First-principles data

We ran r²SCAN on Pd in hcp Ru at the symmetric tilt grain boundary with boundary plane (10-11) and rotation axis [1-210] (one solute atom per 0.66 nm²) (remark: not checked against measurements) and found that its free-surface segregation energy from a substitutional site in bulk Ru (negative if bound) (solute at its most stable site on either fracture surface) is -1.13 eV.